{"formula": "wurtzite-structure AlN containing 16.7 at.% calcium and 16.7 at.% titanium relative to total cations", "case": "(0001) film, ε_xx = ε_yy = +1%, single SQS cell (Al₃₂Ca₈Ti₈N₄₈), single ferroelectric domain", "xc": "LDA", "remark": "not checked against measurements", "stiffness coefficient C11 [GPa]": 278, "stiffness coefficient C12 [GPa]": 133, "stiffness coefficient C13 [GPa]": 118, "stiffness coefficient C33 [GPa]": 209, "stiffness coefficient C44 [GPa]": 88}
{"formula": "amorphous HfO2 with 6.7 OH per nm²", "case": "tricarbonyl(trimethylenemethane)ruthenium adsorbed on a full inhibitor layer of (dimethylamino)trimethylsilane (bound by SiMe3(NMe2) + H* → SiC3H9* + C2H7N; 2.5 per nm²), 1.19 nm² cell", "xc": "rev-vdW-DF2//r²SCAN+rVV10", "remark": "not checked against measurements; one patch of a glass that a learned potential made", "molecular E_ads, negative for exothermic adsorption [eV]": -0.56}
{"formula": "the reaction Ru(C6H6)(chd)* → Ru(C6H6)* + chd* on Ru(0001) precovered with 7.5 NH per nm²", "case": "1.59 nm² cell, chd: 1,3-cyclohexadiene", "xc": "rev-vdW-DF2", "remark": "this method missed its lab check on clean surfaces' barriers; DFT didn't follow the whole path", "E_a from the adsorbed reactant [eV]": 2.21, "TS energy vs. gas-phase reactant [eV]": 1.37}
{"formula": "Pb₂ZrTiO₆", "sg": "R3m", "case": "hafnium on the lead site, 3a site, CN = 9 (O), d_avg = 2.77 Å", "xc": "HSE06", "remark": "a lower state may be missing", "emission FWHM at room temperature for hole capture in charge state +1 [eV]": 0.67}
{"formula": "interstitial Ru in borosilicate glass at 4 B : 15 Si", "case": "q = 0 e, averaged over the simulation cells", "xc": "r²SCAN", "remark": "not checked against measurements; the glass is a bond-switching model", "E_m for migration 10 Å away from the lowest-energy site [eV]": 1.14}
{"formula": "nitrogen substituting for oxygen in amorphous Ga₂O₃", "case": "O site, pre-defect bonds to Ga of 1.82/1.87/2.16 Å, E_F = E_C, vs. ½N₂ and ½O₂", "xc": "DD-PBE0", "remark": "a learned potential made the glass; not checked against measurements, and a related check on crystals missed; a single hole may be bound too weakly; one site in one model", "E_form, charge state 0 [eV]": 4.64}
{"formula": "interstitial H near the SiO₂/GaN interfaces on both polar faces", "case": "5.0 Å from interface 1 on the GaN side, Ga-polar GaN(0001)/SiO₂, bound to 1 N in the +1 charge state and 3 Ga in the -1 state", "xc": "HISS", "remark": "one site in one model; a metastable level in HSE06; the same calculation in HSE06 missed its lab check", "Fermi level position above the GaN VBM where the stable charge state changes between 0 and -1 [eV]": 2.33}
{"formula": "clean Co(0001) surface", "case": "reaction Ru(tmm)(CO)3 → C7H5O3Ru* + H* (by C-H scission; Ru(tmm)(CO)3 = tricarbonyl(trimethylenemethane)ruthenium) at a full inhibitor layer of 3-hexyne (bound by hexyne → C6H9* + ½ H2; 3.4 per nm²), less one molecule per cell,, cell footprint 1.47 nm²", "xc": "r²SCAN+rVV10", "remark": "not checked against measurements; the reference layer relaxed to a lower form", "reaction energy to the adsorbed products, relative to the separated reactants [eV]": -0.45}
{"formula": "Si_3≡Si• defect near the interface of the Hf₀.₅Zr₀.₅O₂/SiO₂/Si(001) stack", "case": "at a depth of 0.7 Å in Si, measured from interface 4 between its lower (001) face and SiO₂", "xc": "TASK", "remark": "one site in one model; the same calculation in HSE06 failed its lab check", "U_eff (q = 0) [eV]": 0.96}
{"formula": "aqueous cleavage of the Sn-O bond of Sn(CH3)(OH)2-OSn(OH)2CH3 (a cluster model of a tin-oxo resist) by Cl⁻", "case": "pathway with the entering group first bound to the metal, at 1 M etchant with 3 more explicit waters", "xc": "PBE0-D3(BJ)/SMD//B3LYP-D4", "remark": "this method missed its lab check; the metal has fewer neighbors than in many solids, so may react far more easily than its film; the metal may hold too few waters; ωB97M-V's barriers on metals are below measured ones; forms with a further bridge, which can be much lower, were left out", "Gibbs free energy barrier at 25 °C (largest rise from the reactants or any preceding minimum) [kJ mol⁻¹]": 26.4, "log10 k (Eyring, per bond, k in s⁻¹, 25 °C, 1 M etchant)": 8.2}
{"formula": "gaseous Ir(CO)3", "case": "name: tricarbonyliridium", "xc": "binary-encounter-Bethe (BEB) theory on Hartree-Fock orbitals with an ωB97M-V threshold", "remark": "not checked against measurements; Hartree-Fock's electronic state may differ from DFT's", "σ_max (total electron-impact ionization) [Å²]": 13.1, "electron energy E_max at peak ionization cross section [eV]": 88}
{"formula": "ZnTe", "sg": "F4̄3m", "case": "intrinsic-type stacking fault on the (111) plane, at a hole carrier density n_h of 2×10^20 cm^-3", "xc": "LDA on r²SCAN geometries", "remark": "not checked against measurements", "planar fault energy [mJ/m²]": 24.2}
{"formula": "diamond cubic Si", "case": "substitutional zinc atom, charge 0, spin 1, about C3v symmetry, nucleus: Zn with 4 Si at 2.34 to 2.45 Å, part of the defect and with the most spin", "xc": "DD-PBE0 on HSE06 geometries", "remark": "the ground state is unsure; sensitive to the k-mesh; rough, as it's sensitive to the k-mesh", "⁶⁷Zn electric quadrupole coupling e²qQ/h [MHz]": -27.5}
{"formula": "GaAs (F-43m) with Si on 1.56% of the Ga sites (3.4×10²⁰ cm⁻³)", "case": "periodic array of neutral dopants, at the undoped r2SCAN lattice, no spin-orbit coupling", "xc": "r²SCAN", "remark": "not checked against measurements", "root-mean-square matrix element for electron scattering by dopants, multiplied by the cell volume, at wavevector transfer 0.96 Å⁻¹ and 0.43 eV from the band edge [eV Å³]": 100}
{"formula": "SrNi₂P₄", "sg": "Fddd", "case": "r2SCAN-relaxed structure, a < b < c", "xc": "r²SCAN + Boltzmann transport with a constant mean free path", "remark": "this method missed its lab check; the bands' parts of the mean Hall coefficient nearly cancel, so unequal scattering could change even its sign", "weak-field ordinary Hall coefficient at 295 K with the magnetic field along the a axis [×10⁻¹⁰ m³/C]": 0.594, "initial slope dρ_H/dB of the ordinary Hall resistivity for B ∥ b at 295 K (negative if electron-like) [×10⁻¹⁰ m³/C]": -4.00, "ordinary part of the weak-field Hall coefficient at 295 K for H//c (R_H < 0 if electron-like) [×10⁻¹⁰ m³/C]": 0.431, "orientationally averaged weak-field ordinary Hall coefficient at 295 K [×10⁻¹⁰ m³/C]": -0.993}
{"formula": "wurtzite Al0.67Sc0.33N with Ge on 6.25% of the cation sites and compensating vacancies on 2.08% of the cation sites", "case": "stress-free, one quasi-random Al28Sc16Ge3N48 cell, single domain", "xc": "r²SCAN+rVV10", "remark": "this method missed its lab check", "piezo coefficient d33 [pm/V]": 21.3, "piezo coefficient d31 [pm/V]": -7.3, "piezo coefficient d15 [pm/V]": -2.6, "substrate-clamped piezoelectric response d33,f along c [pm/V]": 12.47}
{"formula": "Cl2 adsorbed on Ge(100)-(2×1), with one H on each dimer atom", "case": "coverage 0.78 per nm², intact", "xc": "ωB97M-V//r²SCAN+rVV10", "remark": "not checked against measurements; at best metastable, as a reacted form is lower in r2SCAN+rVV10", "adsorption energy (negative if bound) [eV]": -0.08}
{"formula": "gaseous BO2⁺", "case": "triplet, cation of: boron dioxide", "xc": "ωB97X-D3(BJ)", "harmonic frequency ω_1 (of 4 modes, lowest first) [1/cm]": 349, "harmonic frequency ω_2 (of 4 modes, lowest first) [1/cm]": 351, "harmonic frequency ω_3 (of 4 modes, lowest first) [1/cm]": 968, "harmonic frequency ω_4 (of 4 modes, lowest first) [1/cm]": 1716}
{"formula": "Ti(CH₃)Cl₃ adsorbed on the (131) surface of C54-phase TiSi₂ with mixed Si/Ti termination (lattice parameters a < b < c)", "xc": "detailed balance with unit sticking on r²SCAN+rVV10//rev-vdW-DF2", "remark": "the same calculation in rev-vdW-DF2 missed its lab check on binding energies; some starts fell apart, so it may be short-lived", "base-10 logarithm of the desorption rate constant in s⁻¹ at 200 °C": -15.0, "base-10 logarithm of the desorption rate constant in s⁻¹ at 300 °C": -9.1, "base-10 logarithm of the desorption rate constant in s⁻¹ at 400 °C": -5.1}
{"formula": "post-reactive complex for Al(CH₃)₃ + SiF(OSiH₃)₃ → Al(CH₃)₂F + Si(CH₃)(OSiH₃)₃ (gas phase)", "case": "singlet; second reactant: a molecular model of a fluoride; surface modeled: silica", "xc": "ωB97X-D3(BJ)", "S − ΣS(free reactants) at 298 K, 1 bar [J/(mol K)]": -193.8, "Al–O bond length (additional bond between the reactants) [angstrom]": 1.96, "Mayer bond index of the additional Al–O bond joining the two reactants": 0.46, "q_Hirshfeld (first reactant fragment) [e]": 0.05}
{"formula": "single W_Al defect 5.3 Å beneath the Al-terminated Al₃Ta(110) surface", "xc": "BEEF-vdW on rescaled rev-vdW-DF2 geometries", "remark": "the same calculation in rev-vdW-DF2 missed its lab check on pure metals", "W-for-Al substitution energy vs. solid tungsten and aluminum [eV]": 1.83}
{"formula": "SiO2 on the polar faces of 4H-SiC (model 3)", "case": "mean line of the regular O atoms inside the amorphous SiO2 in a stack", "xc": "PBEsol on HSE06 geometries", "remark": "one small model of the interface", "σ of the initial-state O 1s core-level shifts over atoms [eV]": 0.10}
{"formula": "clean W(100) surface", "case": "one impact of a neutral 8 eV He atom, incident along the normal, on a line that passes 1.08 Å from W at the top and 1.44 Å from W 1.5 Å below the top, slab at 0 K, at the moment of the greatest force on the projectile", "xc": "r²SCAN+rVV10 on r²SCAN geometries", "remark": "not checked against measurements; one trajectory, not a mean", "potential energy relative to the slab at rest and the projectile at infinity [eV]": 4.49}
{"formula": "a-InGaZnO₄ at a low density of 4.75 g/cm³", "case": "O atom (bonded to 3 In at 2.08 to 2.12 Å), pristine, quenched model 7", "xc": "r²SCAN with semicore states", "remark": "such values missed their lab check; a learned potential made the glass", "¹⁷O quadrupolar coupling constant C_Q [MHz]": 4.80}
{"formula": "amorphous Ga-Zn oxide (Ga:Zn = 1:5)", "case": "O atom (bonded to 1 Ga and 3 Zn; 2.99 Å from the defect) at an O vacancy (charge 0; the missing O was bonded to 2 Ga and 1 Zn; nearest metals Ga at 1.4 Å, Ga at 1.6 Å, Zn at 1.7 Å, Zn at 3.3 Å and Zn at 3.4 Å)", "xc": "r²SCAN", "remark": "not checked against measurements; a learned potential made the glass; with the core hole its sign may differ", "O 1s binding energy shift without final-state effects, relative to the O average in the defect-free film [eV]": 0.23, "initial-state O 1s core-level binding energy shift relative to the same atom in the defect-free structure [eV]": -0.01}
{"formula": "amorphous Si₃N₄ with surface densities of 4.3 NH₂ and 4.3 NH per nm²", "case": "H2 adsorbed on a full inhibitor layer of benzotriazole (bound by benzotriazole + NH2* → C6H4N3* + NH3; 3.4 per nm²), lateral cell area 1.16 nm², under 10 Pa of gas", "xc": "transition-state theory on rev-vdW-DF2//r²SCAN+rVV10", "remark": "r2SCAN+rVV10 missed its lab check on layers' densities and losses; one patch of a glass that a learned potential made; the slab has a lower form", "log10 of the equilibrium fractional coverage by the intact molecule at 250 °C, ignoring reactions": -7.2}
{"formula": "surface obtained from bare rutile SnO₂(110) by removing 0.8 O per nm² and incorporating 2 Cl for every O lost", "case": "simulation cell with a 1.29 nm² cross-section parallel to the surface", "xc": "HSE06//r²SCAN+rVV10", "remark": "sensitive to the slab's thickness", "ΔE_vac vs. the unmodified surface (referenced to the potential deep in the slab) [eV]": 0.17}
{"formula": "gaseous B(CF3)", "case": "name: (trifluoromethyl)boron", "xc": "PBE0-D3(BJ)//ωB97X-D3(BJ)", "vertical ionisation energy (VIE) [eV]": 10.14, "IP_ad [eV]": 9.90}
{"formula": "4H-SiC", "sg": "P63mc", "case": "F on C's site, 4H polytype, charge +2, spin 1/2, on the quasi-cubic site of C, about Cs symmetry, nucleus: Si with 4 C at 1.88 to 1.92 Å, 2.9 Å from the atom with the most spin, mean of 2 alike", "xc": "HSE06", "remark": "this charge is never the stable one; the isotropic part lacks core polarization", "isotropic part of the ²⁹Si hyperfine tensor [MHz]": -16.6, "anisotropic ²⁹Si hyperfine constant b (A∥ = a + 2b) [MHz]": -0.77}
{"formula": "dissociative electron ionisation of an isolated RhBr(CO)₂ molecule giving neutral Rh(CO)₂, Br⁺ and 2 outgoing electrons", "xc": "ωB97M-V//ωB97X-D3(BJ)", "remark": "not checked against measurements", "thermochemical reaction threshold ΔE(0 K) [eV]": 14.80}
{"formula": "gas-phase dissociation Ga(EtCp)Me2 → Ga(EtCp)Me + CH3", "xc": "r²SCAN-D4//ωB97X-D3(BJ)", "remark": "not checked against measurements", "bond cleavage energy at 0 K [eV]": 2.91}
{"formula": "PhSH adsorbed on amorphous SiO2 with 4.1 F per nm²", "case": "coverage 0.69 per nm², intact", "xc": "r²SCAN+rVV10", "remark": "one small patch, and a learned potential made the glass; the surface is metastable, as it has a lower form", "net charge of the adsorbed species by Bader partitioning [e]": 0.05, "E_vac(after adsorption) − E_vac(before adsorption) [eV]": -0.18}